DFT results

At the DFT-HSE06 level, AcNa₃Sb₂Se₆ [C2/m, No. 12] shows a computed band gap of 2.17 eV.
According to DFT-r2SCAN, Ag₄MgY₃ [P4/mmm, No. 123] has a computed band gap of 0.00 eV.
At the DFT-HSE06 level, Sr2InRhO5 [Cmc21] shows a computed band gap of 2.75 eV.
According to DFT-HSE06, NbRuSr₂O₆ [P4/mmm, No. 123] has a computed band gap of 0.00 eV.
At the r²SCAN+rVV10 level, MgTe [Pm-3n, No. 223] shows a computed band gap of 2.69 eV. Experimentally, MgTe (phase not stated) has a band gap of 3.5 eV (approximate).
At the DFT-r2SCAN level, Cu₂CmO₄ [I4₁/a, No. 88] shows a computed band gap of 0.42 eV.
At the DFT-HSE06 level, Mo₂CaO₄ [Pmmn, No. 59] shows a computed band gap of 2.82 eV.
At the DFT-r2SCAN level, LaYMg4 [F-43m] shows a computed band gap of 0.00 eV.
According to DFT-HSE06, GaHg₂CuTe₄ [I-4, No. 82] has a computed band gap of 0.61 eV.
According to DFT-HSE06, Zr3TeBr7 [P3m1] has a computed band gap of 1.16 eV.
According to DFT-HSE06, MnAgLiI₄ [I-4, No. 82] has a computed band gap of 3.81 eV.
According to DFT-r2SCAN, Pd₂Co₂TiHf₂As₄ [Pm, No. 6] has a computed band gap of 0.00 eV.
At the DFT-HSE06 level, CoMn2SiO4 [Cm] shows a computed band gap of 1.40 eV.
According to DFT-HSE06, Np₃PaRb₃S₈ [R-3m, No. 166] has a computed band gap of 1.41 eV.
According to r²SCAN+rVV10, AlGaZnTe₄ [I-4, No. 82] has a computed band gap of 1.35 eV.
According to r²SCAN+rVV10, PtTaSe₅ [Cmcm, No. 63] has a computed band gap of 0.00 eV.